Q: What does r2SCAN+rVV10 give for the reaction Bi(CH3)3(g) → Bi(CH3)2* + CH3* (dissociative adsorption; Bi(CH3)2 goes to the P atom and CH3 to the In atom) at two bonded surface atoms (bare In and bare P) on clean InP(110) surface (in-plane supercell area of 1.47 nm²) (remark: charges from the smooth valence density)?
A: The Bader charge on the reacting P atom in the transition state is -0.92 e, the Bader charge on the reacting In atom in the transition state is 0.95 e, the Bader charge on the reacting Bi atom in the transition state is 1.11 e and the Bader charge on the reacting C atom in the transition state is -0.41 e.